DFT results

PbMgPF in P4/nmm by LDA -> electron band mass 1.10 m0
Sr2CdH6 in P-3m1, with the lattice vectors of Sr2MgH6 by mBEEF -> electron band mass 0.37 m0
C14H14N4O4 in P-1, pressurized to 1 GPa by LDA (remark: doubtful) -> electron band mass 3.20 m0
HfTa3Mo4 in P4/mmm by GGA-PBEsol -> V/N 17 Å³ per atom
C10Br8 in P21/c by PBEsol+D3 -> calculated VBM–CBM gap 2.0 eV
BaNiCu2 in R3m by MACE-MPA-0 (machine-learned potential) -> formation enthalpy 0.0 eV/atom
Al7P4Sb3 in R3, -3% biaxial strain in (11-20), no Poisson relaxation by TPSSh -> calculated smallest direct gap 1.953 eV
NbGe2O6 in P-31m by GGA-PBEsol (remark: doubtful: a missing or small moment may come from starting with too little spin, or none) -> bulk modulus K 234 GPa
Ba2Nb5O9 in P4/mmm by v2-sregTM -> density of states within about 0.4 eV of the Fermi energy 0.198 states/eV per atom
Hf4CdGaN2 in P-6m2 by optB88-vdW -> density of states within about 0.2 eV of the Fermi energy 0.339 states/eV per atom
BaAgSbO4 in P-42c by GGA-PBEsol -> V/N 22 Å³ per atom
Nb2V2C3N in R-3m by PET-MAD-S 1.6 (machine-learned potential) -> elastic constant C44 166.2 GPa, ν_VRH 0.280, longitudinal sound speed in the polycrystalline material 7.794 km/s, transverse wave speed c_T in a polycrystalline solid 4.307 km/s, elastic-constant Debye temperature T_D 661.1 K